Simulation summary

aqueous conversion of [Hf(O2)(OH)3(H2O)2]⁻ (distorted pentagonal bipyramidal, singlet, ligand bound by 2 O) to [Hf(O2)(OH)3(H2O)]⁻ (trigonal prismatic, singlet, ligand bound by 2 O), balanced by liquid water; ligand, in any protonation state: peroxide by PBE0-D3(BJ)/SMD//B3LYP-D4 with no outer waters (remark: not checked against measurements) => standard Gibbs energy change (ΔG°, 25 °C) -1.7 kJ mol⁻¹
aqueous conversion of [Zn(HPO4)(H2O)5] (octahedral, singlet, ligand bound by 1 phosphoryl O, protonated at phosphoryl O) to [Zn(HPO4)(H2O)4] (trigonal bipyramidal, singlet, ligand bound by 1 phosphoryl O, protonated at phosphoryl O), balanced by liquid water; ligand, in any protonation state: phosphate by LC-ωPBE-D3(BJ)/SMD//B3LYP-D4 with no outer waters (remark: not checked against measurements) => standard Gibbs energy change (ΔG°, 25 °C) 2.6 kJ mol⁻¹
aqueous conversion of [TiF(H2O)5]³⁺ (octahedral, singlet) to [TiF(H2O)7]³⁺ (dodecahedral, singlet), balanced with H2O(l) by LC-ωPBE-D3(BJ)/SMD//B3LYP-D4 with no outer waters (remark: not checked against measurements) => standard Gibbs energy change (ΔG°, 25 °C) 37.6 kJ mol⁻¹
aqueous conversion of [Ni(C7H4O3)(H2O)4] (octahedral, triplet, ligand bound by 1 carboxyl O and 1 phenolic O) to [Ni(C7H5O3)(OH)(H2O)4] (octahedral, triplet, ligand bound by 1 carboxyl O, protonated at phenolic O), balanced by liquid water; ligand, in any protonation state: salicylate by ωB97M-V/SMD//B3LYP-D4 with no outer waters (remark: not checked against measurements) => standard Gibbs energy change (ΔG°, 25 °C) 28.6 kJ mol⁻¹
aqueous conversion of [Hf(OH)5(H2O)]⁻ (octahedral, singlet) to [Hf(OH)5(H2O)2]⁻ (pentagonal bipyramidal, singlet), balanced with H2O(l) by LC-ωPBE-D3(BJ)/SMD//B3LYP-D4 with no outer waters (remark: not checked against measurements) => standard Gibbs energy change (ΔG°, 25 °C) 38.7 kJ mol⁻¹
the aqueous conversion of [Bi(C3H4N2)(OH)(H2O)4]²⁺ (pentagonal pyramidal, singlet, ligand bound by 1 ring N, protonated at ring N) to [Bi(C3H4N2)(OH)(H2O)5]²⁺ (pentagonal bipyramidal, singlet, ligand bound by 1 ring N, protonated at ring N), balanced by liquid water; ligand, in any protonation state: pyrazole by ωB97M-V/SMD//B3LYP-D4 with no outer waters (remark: not checked against measurements) => standard Gibbs energy change (ΔG°, 25 °C) 4.4 kJ mol⁻¹
aqueous conversion of [CeF2(OH)(H2O)2] (distorted trigonal bipyramidal, doublet) to [CeF2(OH)(H2O)] (tetrahedral, doublet), balanced with H2O(l) by ωB97M-V/SMD//B3LYP-D4 with no outer waters (remark: not checked against measurements) => standard Gibbs energy change (ΔG°, 25 °C) 3.9 kJ mol⁻¹
aqueous conversion of [Zn(HO2)(H2O)5]⁺ (octahedral, singlet, ligand bound by 1 O, protonated at O) to [Zn(H2O2)(OH)(H2O)4]⁺ (octahedral, singlet, ligand bound by 1 OH, protonated at O and coordinated O), balanced by liquid water; ligand, in any protonation state: peroxide by LC-ωPBE-D3(BJ)/SMD//B3LYP-D4 with no outer waters (remark: not checked against measurements) => standard Gibbs energy change (ΔG°, 25 °C) -0.4 kJ mol⁻¹
the aqueous conversion of [MoO2F(OH)(H2O)2] (distorted octahedral, singlet) to [MoO2F(OH)] (tetrahedral, singlet), balanced by liquid water by PBE0-D3(BJ)/SMD//B3LYP-D4 with no outer waters (remark: not checked against measurements) => standard Gibbs energy change (ΔG°, 25 °C) 0.3 kJ mol⁻¹
aqueous conversion of [Co(C10H12N2O8)(H2O)]²⁻ (capped trigonal prismatic, quartet, ligand bound by 2 amine N and 4 carboxyl O) to [Co(C10H12N2O8)]²⁻ (octahedral, quartet, ligand bound by 2 amine N and 4 carboxyl O), balanced by liquid water; ligand, in any protonation state: ethylenediaminetetraacetate by LC-ωPBE-D3(BJ)/SMD//B3LYP-D4 with no outer waters (remark: not checked against measurements) => standard Gibbs energy change (ΔG°, 25 °C) -20.5 kJ mol⁻¹
the aqueous conversion of [Si(C3H2O4)2(OH)(H2O)]⁻ (octahedral, singlet, ligand bound by 4 carboxyl O) to [Si(C3H2O4)2(OH)]⁻ (trigonal bipyramidal, singlet, ligand bound by 4 carboxyl O), balanced by liquid water; ligand, in any protonation state: malonate by LC-ωPBE-D3(BJ)/SMD//B3LYP-D4 with no outer waters (remark: not checked against measurements) => standard Gibbs energy change (ΔG°, 25 °C) -10.3 kJ mol⁻¹
aqueous conversion of [V(OH)3(H2O)3] (octahedral, triplet) to [V(OH)3(H2O)2] (trigonal bipyramidal, triplet), balanced with H2O(l) by ωB97M-V/SMD//B3LYP-D4 with no outer waters (remark: not checked against measurements) => standard Gibbs energy change (ΔG°, 25 °C) -17.1 kJ mol⁻¹
aqueous conversion of [Cu(C2H4N4)(OH)(H2O)3]⁺ (square pyramidal, doublet, ligand bound by 1 ring N, protonated at ring N) to [Cu(C2H4N4)(OH)(H2O)2]⁺ (square planar, doublet, ligand bound by 1 ring N, protonated at ring N), balanced by liquid water; ligand, in any protonation state: 3-amino-1,2,4-triazole by LC-ωPBE-D3(BJ)/SMD//B3LYP-D4 with no outer waters (remark: not checked against measurements) => standard Gibbs energy change (ΔG°, 25 °C) -2.4 kJ mol⁻¹
the aqueous conversion of [Fe(H2NSO3)(H2O)5]²⁺ (octahedral, sextet, ligand bound by 1 sulfuryl O) to [Fe(H3NSO3)(OH)(H2O)4]²⁺ (octahedral, sextet, ligand bound by 1 sulfuryl O, protonated at amide N), balanced by liquid water; ligand, in any protonation state: sulfamate by PBE0-D3(BJ)/SMD//B3LYP-D4 with no outer waters (remark: not checked against measurements) => standard Gibbs energy change (ΔG°, 25 °C) 10.0 kJ mol⁻¹
aqueous conversion of [Ni(C2H4NO2)2(H2O)2] (octahedral, triplet, ligand bound by 2 amine N and 2 carboxyl O) to [Ni(C2H4NO2)2] (square planar, singlet, ligand bound by 2 amine N and 2 carboxyl O), balanced by liquid water; ligand, in any protonation state: glycinate by r2SCAN-D4/SMD//B3LYP-D4 with no outer waters (remark: not checked against measurements) => standard Gibbs energy change (ΔG°, 25 °C) 29.2 kJ mol⁻¹
the aqueous conversion of [Cd(HO2)3(H2O)2]⁻ (distorted trigonal bipyramidal, singlet, ligand bound by 3 O, protonated at O ×3) to [Cd(HO2)2(H2O2)(OH)(H2O)]⁻ (trigonal bipyramidal, singlet, ligand bound by 2 O and 1 OH, protonated at O ×3 and coordinated O), balanced by liquid water; ligand, in any protonation state: peroxide by LC-ωPBE-D3(BJ)/SMD//B3LYP-D4 with no outer waters (remark: not checked against measurements) => standard Gibbs energy change (ΔG°, 25 °C) -4.1 kJ mol⁻¹